DFT results

| Formula | Symmetry | Method | Mean atomic volume [Å³ per atom] |
|---|---|---|---|
| Mn5RuO8 | C2/m, #12 | r2SCAN | 11 |
| Sc2Zr3N6 | C2/m | r2SCAN | 13 |
| LiVTe2O9 | P-1, #2 | r2SCAN+U | 13 |
| K2NiMnTe3 | Cm | r2SCAN | 32 |